Simulation summary

Calculations on boron oxide (B2O3) (R-3c, No. 167) (+1% isotropic strain within the (0001) plane) with DFT (LDA) yield a calculated electronic band gap of 4.14 eV. In the lab, unstrained B2O3 (phase not stated) shows a band gap of 9.0 eV.
With optB88-vdW, we obtain for GeSi13 (R3m, No. 160) (+2% isotropic strain within the (0001) plane) a calculated electronic band gap of 0.74 eV.
With DFT (r2SCAN), we obtain for Al3NPAs (P3m1, No. 156) (-1% isotropic strain within the (0001) plane) a calculated electronic band gap of 0.00 eV.
Calculations on SnSiO4 (Cmmm, No. 65) (with the lattice vectors of SnGeO4) with PBE0@PBE yield a calculated electronic band gap of 3.68 eV.